Calculated properties

We ran r2SCAN+rVV10 on Fr1 Sb1 Tl1 (C2/m) and found that its electron mass (at 2° from c) is 0.22 m_e, its electron mass (at 2° from the normal to the bc plane) is 0.32 m_e and its electron mass (along b) is 1.1 m_e.